{"compound": "HgMgS2", "space_group": "P3m1", "method": "PBE+D3(BJ)", "effective mass of electrons [m_e]": 0.12}
{"compound": "BiSbSeTe₂", "space_group": "R3m, #160", "system": "-0.75% equibiaxial strain in (0001)", "method": "HSE06", "theoretical smallest valence-to-conduction band gap at the same k-point [eV]": 0.330}
{"compound": "InSc₃O₆", "space_group": "Cm, #8", "method": "PBEsol", "effective mass of electrons [m_e]": 0.64}
{"compound": "ZrV3O8", "space_group": "C2/m", "method": "PBEsol", "volume per atom [Å^3/atom]": 10.4}